compound	case	method	remark	result
hydrogen-free silicon oxycarbide glass with 9 atomic percent carbon (simulated as Si₄₂C₁₀O₆₄)	one CO2 molecule, bottleneck in one glass model, ring made of 10 Si, 1 C and 9 O atoms, centred 2.43 Å from the nearest unperturbed host atom, closest guest–host contact C–O at 2.52 Å	transition-state theory on r2SCAN+rVV10	not checked against measurements; the glass is a bond-switching model; may hold only below about 10^3 Pa; for the intact gas, which may also react with the glass; uncertain by an order of magnitude or more; a real film may be far more permeable	log₁₀[P/(mol m⁻¹ s⁻¹ Pa⁻¹)] (that cell, dilute gas, 25 °C) -22.3
Si₃N₄ with an amorphous structure	one Ar atom	transition-state theory on rev-vdW-DF2 on r2SCAN+rVV10 geometries	not checked against measurements; a learned potential made the glass; uncertain by an order of magnitude or more; a real film may be far more permeable; in some cells a lower path may be missing, or the gas only turns or shifts at the saddle, or counted from a lower form of the glass	decadic logarithm of the gas permeability coefficient in mol/(m s Pa), low-concentration limit, 25 °C, median of 5 model cells -133.2; decadic logarithm of the gas permeability coefficient in mol/(m s Pa), low-concentration limit, 200 °C, median of 5 model cells -89.3; decadic logarithm of the gas permeability coefficient in mol/(m s Pa), low-concentration limit, 400 °C, median of 5 model cells -67.1; decadic logarithm of the gas permeability coefficient in mol/(m s Pa), low-concentration limit, 900 °C, median of 5 model cells -44.6
amorphous SiO2 with one OH group to six Si (modelled as Si36O75H6)	one Kr atom	transition-state theory on r2SCAN+rVV10	not checked against measurements; the glass is a bond-switching model; uncertain by an order of magnitude or more; a real film may be far more permeable	decadic logarithm of the gas permeability coefficient in mol/(m s Pa), low-concentration limit, 200 °C, median of 5 model cells -28.8; decadic logarithm of the gas permeability coefficient in mol/(m s Pa), low-concentration limit, 400 °C, median of 5 model cells -24.5
porous organosilicate glass (SiCOH) with a CH3:Si ratio of 2:3 (Si₂₇C₁₈O₄₅H₅₄ model)	one He atom	transition-state theory on rev-vdW-DF2 on r2SCAN+rVV10 geometries	not checked against measurements; the glass is a bond-switching model; may be far too high, as there is hardly a barrier; uncertain by an order of magnitude or more; a real film may be far more permeable; in some cells the top is approximate, as no saddle converged	decadic logarithm of the gas permeability coefficient in mol/(m s Pa), low-concentration limit, 25 °C, median of 5 model cells -11.7; decadic logarithm of the gas permeability coefficient in mol/(m s Pa), low-concentration limit, 200 °C, median of 5 model cells -11.7; decadic logarithm of the gas permeability coefficient in mol/(m s Pa), low-concentration limit, 400 °C, median of 5 model cells -11.7
organosilicate glass (SiCOH) with 25% of its bridges as Si-CH₂-Si (Si₃₂C₁₆O₄₈H₃₂ model)	one He atom	transition-state theory on PBE0-D3(BJ) on r2SCAN+rVV10 geometries	not checked against measurements; the glass is a bond-switching model; uncertain by an order of magnitude or more; a real film may be far more permeable	decadic logarithm of the gas permeability coefficient in mol/(m s Pa), low-concentration limit, 25 °C, median of 5 model cells -16.2; decadic logarithm of the gas permeability coefficient in mol/(m s Pa), low-concentration limit, 200 °C, median of 5 model cells -14.8; decadic logarithm of the gas permeability coefficient in mol/(m s Pa), low-concentration limit, 400 °C, median of 5 model cells -14.1
Al₂SiO₅ with an amorphous structure	one He atom	transition-state theory on r2SCAN+rVV10	not checked against measurements; a learned potential made the glass; uncertain by an order of magnitude or more; a real film may be far more permeable	decadic logarithm of the gas permeability coefficient in mol/(m s Pa), low-concentration limit, 25 °C, median of 5 model cells -29.8; decadic logarithm of the gas permeability coefficient in mol/(m s Pa), low-concentration limit, 200 °C, median of 5 model cells -23.7; decadic logarithm of the gas permeability coefficient in mol/(m s Pa), low-concentration limit, 400 °C, median of 5 model cells -20.7; decadic logarithm of the gas permeability coefficient in mol/(m s Pa), low-concentration limit, 900 °C, median of 5 model cells -17.5
amorphous Si₂₈B₂₄N₅₄C₈H₁₀ cell representing SiBCN with 8 at.% H	one Kr atom, at the bottleneck of one simulation cell, in a ring of 8 Si, 3 B and 11 N atoms, centered 1.94 Å from the nearest atom of the unperturbed glass, shortest contact Kr–H 2.37 Å	transition-state theory on r2SCAN+rVV10	not checked against measurements; the glass is a bond-switching model; uncertain by an order of magnitude or more; a real film may be far more permeable	log₁₀[P/(mol m⁻¹ s⁻¹ Pa⁻¹)] (that cell, dilute gas, 200 °C) -38.1; log₁₀[P/(mol m⁻¹ s⁻¹ Pa⁻¹)] (that cell, dilute gas, 400 °C) -31.0
hydrogenated amorphous silicon carbonitride (SiCN:H) with 21% H (modelled as Si46N32C26H28)	one HF molecule, at one cell's bottleneck, in a ring of 10 Si, 4 C and 6 N atoms, centred 2.23 Å from the nearest atom of the undisturbed glass, closest contact H to H 2.03 Å	transition-state theory on r2SCAN+rVV10	not checked against measurements; the glass is a bond-switching model; may hold only below about 10^-1 Pa; for the intact gas, which may also react with the glass; uncertain by an order of magnitude or more; a real film may be far more permeable	log₁₀[P/(mol m⁻¹ s⁻¹ Pa⁻¹)] (that cell, dilute gas, 25 °C) -9.2